DFT results

1. cubic V₂MoFe (F4̄3m): WC electronic DOS in a window of about ±0.2 eV centered on the Fermi energy 0.966 states/eV per atom, ⟨vF⟩ 2.583 10⁵ m/s, spin polarization around the Fermi energy 38.08 %, largest on-site spin moment 0.947 μB